Calculated properties

compound  space group  theory  remark  energy of mixing from Rb2PdC2 and Cs2PdC2 in the P-3m1 structure [meV/atom]
CsRb3Pd2C4  Cm  DFT (PBE)  doubtful: it includes the strain energy of another functional's geometry  3.137
Cs3RbPd2C4  Cm  DFT (PBE)  doubtful: it includes the strain energy of another functional's geometry  3.140